DFT results

Q: What does DFT-PBEsol give for NaLiInGaS4 (I-4)?
A: The elastic tensor component C$_{33}$ is 44.36 GPa, the elastic tensor component C$_{44}$ is 21.38 GPa, the frequency of the highest optical mode at Γ in the computed cell is 338.2 cm^-1, the Poisson's ratio (Voigt–Reuss–Hill average) is 0.353, the polycrystalline P-wave velocity is 4.310 km s⁻¹ and the isotropic aggregate V$_S$ is 2.056 km s⁻¹.

Task: estimate the DFT-HSE06 result for Sr2Pt4Zn3Al (P-4m2).
Answer: elastic tensor component C$_{33}$ 143.1 GPa, elastic tensor component C$_{44}$ 30.34 GPa and Poisson's ratio (Voigt–Reuss–Hill average) 0.357